DFT results

Task: estimate the BEEF-vdW result for Ag2Cu5 (space group I4/mmm, no. 139) (initial space group: Immm).
Answer: electronic density of states near the Fermi level (within about 0.2 eV) 0.294 states/eV per atom

Q: What does DFT (r2SCAN) give for La3Li2Sn2 (space group Immm, no. 71)?
A: The electronic density of states near the Fermi level (within about 0.2 eV) is 0.898 states/eV per atom.

Q: What does rev-vdW-DF2 give for TaNb4N5 (space group R-3m) (at 6 GPa)?
A: The electronic density of states near the Fermi level (within about 0.2 eV) is 0.461 states/eV per atom.

Q: What does hybrid DFT (HSE06) give for CaTiH4 (space group R-3m, no. 166)?
A: The electronic density of states near the Fermi level (within about 0.2 eV) is 0.162 states/eV per atom, the polycrystalline shear modulus in the Voigt-Reuss-Hill approximation is 58.31 GPa, the VRH Young's modulus is 142.5 GPa, the c11 is 155.3 GPa, the c12 is 49.81 GPa and the c13 is 41.94 GPa.

Task: estimate the BLYP result for W2CrTe4Se2 (space group P3m1).
Answer: electronic density of states near the Fermi level (within about 0.2 eV) 0.344 states/eV per atom, near-EF spin polarization 61.82 % and largest local spin magnetic moment μ_spin 2.593 μB

Q: What does DFT (PBEsol) give for Sr2TiNbO6 (space group I4/m, no. 87)?
A: The electronic density of states near the Fermi level (within about 0.2 eV) is 0.211 states/eV per atom.

Q: What does hybrid DFT (HSE06) give for AuAlSe2 (space group R3m)?
A: The electronic density of states near the Fermi level (within about 0.2 eV) is 0.115 states/eV per atom.

Task: estimate the hybrid DFT (HSE06) result for CdAu4As2 (space group R-3m).
Answer: electronic density of states near the Fermi level (within about 0.2 eV) 0.172 states/eV per atom